First-principles data

- gas-phase dissociative ionization e⁻ + Ga(SiMe3)Cl2 → Ga(SiMe3)Cl⁺ (rearranged) + Cl + 2 e⁻: PBE0-D3(BJ)//ωB97X-D3(BJ) (remark: not checked against measurements) thermochemical threshold energy at 0 K 9.75 eV
- dissociative electron capture by gaseous SnClI₃ to give SnI₃⁻ and atomic chlorine: CCSD(T)//ωB97X-D3(BJ) (remark: not checked against measurements) thermochemical threshold energy at 0 K -0.51 eV
- gas-phase ion-pair dissociation e⁻ + IF₅ → IF₄⁺ + F⁻ + e⁻: B2GP-PLYP-D3(BJ)//ωB97X-D3(BJ) (remark: not checked against measurements) thermochemical threshold energy at 0 K 10.05 eV
- loss of H⁻ from YHCl₂ on gas-phase electron attachment to leave neutral YCl₂: PBE0-D3(BJ)//ωB97X-D3(BJ) (remark: not checked against measurements) thermochemical threshold energy at 0 K 2.28 eV
- the gas-phase ion-pair formation e⁻ + SiMe2F → SiMe2⁺ + F⁻ + e⁻: ωB97M-V//ωB97X-D3(BJ) (remark: not checked against measurements) thermochemical threshold energy at 0 K 9.79 eV
- gas-phase dissociative ionization e⁻ + NsBu2 → CH3CH2CH(CH3)N⁺ (rearranged) + CH3CHCH2CH3 + 2 e⁻, parent molecule: di-sec-butylaminyl radical: r2SCAN-D4//ωB97X-D3(BJ) (remark: not checked against measurements) thermochemical threshold energy at 0 K 9.01 eV
- the gas-phase dissociative electron attachment e⁻ + MoCp(NH2) → MoCp + NH2⁻: PBE0-D3(BJ)//ωB97X-D3(BJ) (remark: not checked against measurements) thermochemical threshold energy at 0 K 3.63 eV
- the gas-phase dissociative electron attachment e⁻ + As(OMe)3 → As(OMe)2⁻ + OCH3: B2GP-PLYP-D3(BJ)//ωB97X-D3(BJ) (remark: not checked against measurements) thermochemical threshold energy at 0 K 2.44 eV